crystal & symmetry & case & method & remark & result \\
\hline
monoclinic HfO2 & P21/c & Br on O's site, in its lowest form at each charge & r2SCAN meta-GGA & the supercell may bias an open shell's anisotropy; not checked against measurements & algebraically smallest eigenvalue of P$_{ij}$, the elastic dipole tensor, in the 0 charge state (positive if the crystal expands) 4.6 eV; middle principal value of the elastic dipole tensor P$_{ij}$ at q = 0 (positive = expands the crystal) 10.8 eV; largest principal value of the elastic dipole tensor in charge state 0 (positive for lattice expansion) 26.9 eV \\
4H-SiC & - & Be$_\text{C}$ defect, in its lowest form at each charge & DD-r²SCAN & the same atoms are lower as another defect; not checked against measurements & min eig(P$_{ij}$), elastic dipole tensor, q = -2, E$_F$ − E$_{VBM}$ = 0 (positive for expansion) 13.4 eV; elastic dipole tensor, middle principal component, q = -2, E$_F$ at VBM, positive if the defect expands the lattice 13.4 eV; most positive principal value of the elastic dipole tensor for charge state -2, Fermi level pinned at the VBM (positive for an expansive defect) 21.3 eV \\
theta-Al$_2$O$_3$ & - & H$_\text{i}$ defect, in its lowest form at each charge & HSE06 hybrid DFT & not checked against measurements & min eig(P$_{ij}$), elastic dipole tensor, q = -1, E$_F$ − E$_{VBM}$ = 0 (positive for expansion) 2.1 eV; elastic dipole tensor, middle principal component, q = -1, E$_F$ at VBM, positive if the defect expands the lattice 6.6 eV; most positive principal value of the elastic dipole tensor for charge state -1, Fermi level pinned at the VBM (positive for an expansive defect) 12.4 eV \\